First-principles data

rev-vdW-DF2 predicts that an ultrathin sheet of SnSb2Te4 (space group R-3m, no. 166) (N = 2 layers) has a mean nearest-neighbour distance of 3.078 Å, a thickness d from the bottommost to the topmost atom of 25.00 Å and a mean layer spacing of 13.87 Å.

r2SCAN predicts that the potassium hexafluoroarsenate (11-20) surface (space group R-3, no. 148) (11.1 Å thick film) has a mean nearest-neighbour distance of 1.876 Å, a z_max − z_min of the slab's atomic positions of 10.07 Å and a shortest interatomic distance d_min of 1.733 Å.

PBEsol predicts that the beta-diplatinum silicide (10-10) surface (11.2 Å thick film) has a mean nearest-neighbour distance of 2.400 Å, a z_max − z_min of the slab's atomic positions of 9.559 Å and a shortest interatomic distance d_min of 2.303 Å.

PBE predicts that the (110) surface of Ti3MoCo2 (space group Fmm2) (6.4 Å film) has a mean nearest-neighbour distance of 2.422 Å, a z_max − z_min of the slab's atomic positions of 5.269 Å and a shortest interatomic distance d_min of 2.300 Å.

rev-vdW-DF2 predicts that an ultrathin sheet of Ge2Al2S5 (space group P-3m1, no. 164) (N = 2 layers) has a mean nearest-neighbour distance of 2.516 Å, a thickness d from the bottommost to the topmost atom of 27.15 Å and a mean layer spacing of 15.14 Å.

PBEsol gives the tetragonal tungsten disilicide (001) surface (space group I4/mmm, no. 139) (7.8 Å thick film) a mean nearest-neighbour distance of 2.545 Å, a z_max − z_min of the slab's atomic positions of 6.351 Å and a shortest interatomic distance d_min of 2.542 Å.

PBEsol predicts that a thin film exposing the (100) face of TaW (approximately 11 Å thick, with Ru on the outermost W sites) has a mean nearest-neighbour distance of 2.671 Å, a thickness d from the bottommost to the topmost atom of 9.396 Å and a substituent–host NN distance in the slab of 2.589 Å.

LDA gives the (100) surface of InGa2Al2P5 (space group Imm2) (3.9 Å film) a mean nearest-neighbour distance of 2.296 Å, a z_max − z_min of the slab's atomic positions of 2.682 Å and a shortest interatomic distance d_min of 2.264 Å.